We ran LDA on a sheet of CdMn2Br6 [P-31m] (2 layers) and found that its theoretical electronic band gap is 1.38 eV. We ran HISS on tetragonal SrCuMnGe2 [I-4m2, tetragonal] and found that its theoretical electronic band gap is 0.00 eV. When monoclinic Ag2HgGeTe2S2 [C2, monoclinic] is calculated with PBEsol+D3(BJ), the theoretical electronic band gap is 0.18 eV. When CrFeCoGa [F-43m] is calculated with HISS, the theoretical electronic band gap is 0.00 eV. We ran HISS on the rhombohedral CaYSeS(11-20) surface [R3m, rhombohedral] (4.0 Å thick) and found that its theoretical electronic band gap is 0.00 eV. When orthorhombic CuAgSn8 [C222, orthorhombic] is calculated with SOGGA, the theoretical electronic band gap is 0.00 eV. We ran HSE06 on rhombohedral Sc3Rh4Cu [R-3m, rhombohedral] and found that its theoretical electronic band gap is 0.00 eV. We ran HISS on the tetragonal ScZr5Zn4(110) surface [P4/mmm, tetragonal] (9.2 Å thick) and found that its theoretical electronic band gap is 0.00 eV. We ran AM05 on the tetragonal ScGeTe(100) surface [P4/nmm, tetragonal] (9.6 Å thick) and found that its theoretical electronic band gap is 0.00 eV. When NiAu3 [P4/mmm] is calculated with HSE03, the theoretical electronic band gap is 0.00 eV. When the (010) surface of TiAlNb2C4 [C2/m] (4.6 Å film) is calculated with PBEsol, the theoretical electronic band gap is 0.00 eV. We ran r²SCAN+D3(BJ) on monoclinic TaTiVSnS8 [P2/m, monoclinic] and found that its theoretical electronic band gap is 0.00 eV. We ran r2SCAN on the rhombohedral La2Rh(11-20) surface [R-3m, rhombohedral] (8.5 Å thick) and found that its theoretical electronic band gap is 0.00 eV. We ran HSE12s on the hexagonal AgAuAl2O4(11-20) surface [P-6m2, hexagonal] (7.2 Å thick) and found that its theoretical electronic band gap is 1.65 eV. When orthorhombic Pt5Zn2Al [Pbam, orthorhombic] is calculated with HSE06, the theoretical electronic band gap is 0.00 eV. When a sheet of ZrTi2SnSe8 [C2/m] (2 layers) is calculated with HSE06+D3(BJ), the theoretical electronic band gap is 0.00 eV. We ran HSE06 on the hexagonal SrAuAg(11-20) surface [P-6m2, hexagonal] (11.8 Å thick) and found that its theoretical electronic band gap is 0.00 eV. When La3YPtCu3 [Pmm2] is calculated with r2SCAN, the theoretical electronic band gap is 0.00 eV. We ran HSE06 on the monoclinic ordered In0.4Ga0.4Al0.2N(100) surface [C2, monoclinic] (3.7 Å thick) and found that its theoretical electronic band gap is 2.01 eV. We ran HSEsol+SOC on the (100) surface of AuAsO4 [I-4] (6.0 Å film) and found that its theoretical electronic band gap is 3.30 eV. We ran HSEsol on the (110) surface of Sc3RuPt2 [P4/mmm] (9.3 Å film) and found that its theoretical electronic band gap is 0.00 eV. We ran HSE06 on the monoclinic Au3Ag7(110) surface [C2/m, monoclinic] (7.8 Å thick) and found that its theoretical electronic band gap is 0.00 eV. We ran HSE06 on the monoclinic Ti2IrSi2(010) surface [C2/m, monoclinic] (3.9 Å thick) and found that its theoretical electronic band gap is 0.00 eV. When the tetragonal AgCu7(110) surface [P4/mmm, tetragonal] (9.2 Å thick) is calculated with HSE03, the theoretical electronic band gap is 0.00 eV. We ran HSE06 on the rhombohedral RbNbCl6(11-20) surface [R-3m, rhombohedral] (4.8 Å thick) and found that its theoretical electronic band gap is 3.63 eV. We ran HSE06 on the orthorhombic Pb2CdS3(100) surface [Imm2, orthorhombic] (10.6 Å thick) and found that its theoretical electronic band gap is 0.76 eV. We ran rVV10 on a sheet of ZnBi2F12 [P-1] (2 layers) and found that its theoretical electronic band gap is 1.97 eV. When SrLa4Te5 [I4/mmm] is calculated with HSEsol, the theoretical electronic band gap is 0.00 eV. When orthorhombic Pt4Pd3 [Immm, orthorhombic] is calculated with HSE06, the theoretical electronic band gap is 0.00 eV. When monoclinic Hf2TiSnS4Se4 [C2/m, monoclinic] is calculated with r²SCAN+D3(BJ), the theoretical electronic band gap is 0.00 eV. We ran HSE06 on the (10-10) surface of Mg3Y3Pt2Al [P-62m] (6.4 Å film) and found that its theoretical electronic band gap is 0.00 eV. We ran HSE06 on orthorhombic MoCl3Br [Immm, orthorhombic] and found that its theoretical electronic band gap is 0.97 eV.